formula; symmetry; case; functional; remark; result; experimental value
BaSrTi2O6; I4mm; -1.2% biaxial strain in the (001) plane; r2SCAN meta-GGA; -; volume 12.3 Å³ per atom; -
ZnMgGe₂O₆; R3, no. 146; -0.8% uniaxial strain along [0001]; SevenNet-0 (machine-learned potential); -; volume 10.2 Å³ per atom; -
titania; Fd3̄m, no. 227; -; GLLB-SC; doubtful; hole mass (harmonic mean over directions) 1.835 m_e; TiO2 (anatase, I41/amd): hole mass = 0.8 m_e
HfAl₂PbO₆; I4̄2m, no. 121; -; HSE06@PBE; -; calculated band gap 3.71 eV; -
MnTiSr₂O₆; P4/mmm, no. 123; P4/mmm order with 33% unlike pairs; DFT (PBE); -; calculated band gap 0.00 eV; -
copper(I) aluminate; I4̄2d, no. 122; -; DFT (PBE); doubtful; density of states within about 0.2 eV of the Fermi level 0.068 states/eV per atom; -
WTa; P2/m, no. 10; +0.5% uniaxial strain along [100]; r2SCAN meta-GGA; -; "density of states within about 0.2 eV of the Fermi level 0.730 states/eV per atom; energy relative to the unstrained cell 0.243 meV/atom; uniaxial stress, positive in tension 0.918 GPa"; -
CoAgAl2; P4/mmm; +1% uniaxial strain along [001]; DFT-LDA; -; "density of states within about 0.2 eV of the Fermi level 0.478 states/eV per atom; mean Fermi velocity 4.524 10⁵ m/s; spin polarisation near the Fermi level -1.13 %; largest spin moment on one atom 0.311 μB"; -
Ge₂ZrHfO₆; Amm2, no. 38; -; DFT (PBE); -; volume 14.3 Å³ per atom; -
ZrHf₃O₈; P4̄m2, no. 115; -1.6% biaxial strain in the (100) plane; AM05; -; mean electron mass 0.86 electron masses; -
Cu₂Zn; I4/mmm, no. 139; +2% biaxial strain in the (001) plane; DFT (PBE); -; lowest optical phonon at the zone centre (negative if imaginary) 176.3 cm⁻¹; -
L10 CuNi; -; -0.5% uniaxial strain along [110]; DFT-LDA; -; volume 10.4 Å³ per atom; -
CdZnGeSiO₆; R3, no. 146; +3% uniaxial strain along [0001]; DFT (PBEsol); -; calculated smallest direct gap 2.466 eV; -
TeSeO₆; Pmma, no. 51; on the lattice of WSeO6; DFT (PBE); -; "mean distance to the nearest neighbour 1.794 Å; mean distance from the Te site to its 5 nearest neighbours 1.924 Å"; -
monoclinic dirubidium molybdate; -; +2.25% uniaxial strain along [100]; DFT (PBE); doubtful: it includes the strain energy of another functional's geometry; energy relative to the unstrained cell -1.102 meV/atom; -
antifluorite dilithium telluride; Fm3̄m, no. 225; -; DFT (PBEsol); -; calculated band gap 2.39 eV; -
CaC2-type barium dioxide; -; -1% uniaxial strain along [100]; DFT (PBEsol); -; "hole mass (harmonic mean over directions) 2.685 m_e; energy relative to the unstrained cell 0.583 meV/atom; uniaxial stress, positive in tension -1.000 GPa"; -
Ta2O5; Cmmm; +1.5% biaxial strain in the (001) plane; r2SCAN meta-GGA; -; "lowest optical phonon at the zone centre (negative if imaginary) -62.71 cm⁻¹; mean electronic relative permittivity 4.902; long-wavelength refractive index (mean over directions) 2.214"; unstrained Ta2O5 (phase not stated): electronic permittivity = 4.84 (refractive index squared), refractive index = 2.27 (at 488 nm)
GeAs₂S₂Te₂; I4̄m2, no. 119; on the lattice of GeSb2S2Te2; DFT (PBEsol); -; calculated band gap 0.00 eV; -
HfTiZr2O8; I-42m; +1.5% uniaxial strain along [001]; r2SCAN meta-GGA; -; mean transverse strain -0.250 %; -
Mo₅W₂; C2/m, no. 12; -1% uniaxial strain along [001]; SevenNet-l3i5 (machine-learned potential); -; volume 16.0 Å³ per atom; -
Fe3NiB4; Imm2; -; DFT (PBE); doubtful: it includes the strain energy of another functional's geometry; energy of formation -0.32 eV per atom; -
GaSn2; Fm-3m; on the lattice of AgSn2; MACE-MPA-0 (machine-learned potential); -; "elastic constant C11 55.57 GPa; elastic constant C12 47.76 GPa; elastic constant C44 -12.04 GPa"; -
HfZrN2; C2/m; C2/m order; rev-vdW-DF2; doubtful: it includes the strain energy of another functional's geometry; energy of formation -1.97 eV per atom; -
Hf₃Ti₃N₈; Imm2, no. 44; -; DFT (PBE); -; mean electron mass 0.40 electron masses; -
Ni₃Co₃FeMn; P4̄m2, no. 115; -; SevenNet-l3i5 (machine-learned potential); without LO-TO splitting; top optical phonon 271 cm⁻¹; -
MoWS₄; P6̄m2, no. 187; -; r2SCAN+D3(BJ)-ATM; -; energy of formation -1.03 eV per atom; -
HfPtSe4; P2/m; -; rVV10; -; lowest optical phonon at the zone centre (negative if imaginary) -74.53 cm⁻¹; -
NbTaK₂O₆; R3m, no. 160; +0.75% biaxial strain in the (0001) plane; r2SCAN meta-GGA; doubtful; hole mass (harmonic mean over directions) 1.634 m_e; -
Al₂GaP₃; Cc, no. 9; -; PET-OMat-S+D3(BJ) (machine-learned potential); -; volume 20.2 Å³ per atom; -
titanium orthosilicate; Cmmm, no. 65; +1.5% biaxial strain in the (001) plane; DFT-LDA; without LO-TO splitting; top optical phonon 838 cm⁻¹; -
BaSrHf2O6; P4/mmm; -1.6% biaxial strain in the (110) plane; DFT (PBEsol); -; mean electron mass 0.44 electron masses; -